Si: silicon with 3 Si added, structure 8a248c | PBEsol | energy relative to the starting structure: -1.69 eV